Crystal; Space group; Functional; Remark; Result
K2Zn(SeO3)2; R-3m; DFT (r2SCAN); -; calculated least direct gap 5.00 eV
Zr3SBr7; P3m1; r2SCAN+rVV10 shifted to the HSE06 gap; -; "refractive index at long wavelengths 2.42; electronic permittivity 5.87; refractive index at 589 nm 2.48; birefringence at long wavelengths 0.364; birefringence at 589 nm 0.377; onset of direct absorption at 1 per μm 1.48 eV"
SnAs2Te4; Cmcm; r2SCAN+rVV10; -; "plasmonic quality −ε1/ε2 at 633 nm 0.26; sunlight absorbed by an opaque piece 31 %; daylight through a 10 nm film 12 %; width of hyperbolic range 0.00 eV; mean interband ε2 from 800 to 2500 nm 58"
Cs3PdH5; P4/mbm; DFT (r2SCAN); -; bulk modulus 14 GPa
Ti3CoPt2; P4/mmm; DFT (r2SCAN); -; "magnetisation 0.27 T; spin polarisation at Fermi level 35 %"
Hf4InC2P; P-6m2; DFT (r2SCAN); -; "field gradient Vzz (In) -26.0 ×10²¹ V/m²; field gradient's asymmetry (In) 0.00; quadrupole coupling size (In) 486 MHz; highest NQR line (In) 80.9 MHz; field gradient Vzz (C) 0.25 ×10²¹ V/m²; field gradient's asymmetry (C) 0.00"
C5H10Br2O2; P21/c; r2SCAN+rVV10; -; "shear modulus 7.0 GPa; Young's modulus 18.0 GPa; Poisson ratio 0.29; density 2.23 g/cm³; hydrostatic bulk modulus 13.5 GPa; universal anisotropy index 1.4"
MnCoNiIn; F-43m; DFT (r2SCAN); metallic, and in good metals electrons carry most of the heat; "bulk over shear modulus 1.93; longitudinal sound speed 5.27 km/s; transverse sound speed 2.91 km/s; mean sound speed 3.25 km/s; Debye temperature 405 K; minimum lattice thermal conductivity 1.1 W/(m K)"